Computed values

Within r2SCAN molecular dynamics, one impact of a neutral 8 eV He atom on clean W(100) (incident along the normal, on a line that passes 1.45 Å from W at the top and 1.35 Å from W 1.5 Å below the top, slab at 0 K) (remark: not checked against measurements; one trajectory, not a mean) is found to have a kinetic energy of the scattered He of 4.26 eV, a fraction of incident energy retained by the reflected He of 53.2 %, an outgoing angle of the reflected helium atom with respect to the surface normal of 18 degrees and an angle between the incoming and outgoing velocity vectors of the reflected helium of 162 degrees.